tetragonal CdS2Zn [P-4m2], neutral Cd-on-Zn antisite (Cd_{Zn}), 32-atom cell, from the pure elements
functional: WC
remark: doubtful: it includes the strain energy of another functional's geometry
defect formation energy: 0.3 eV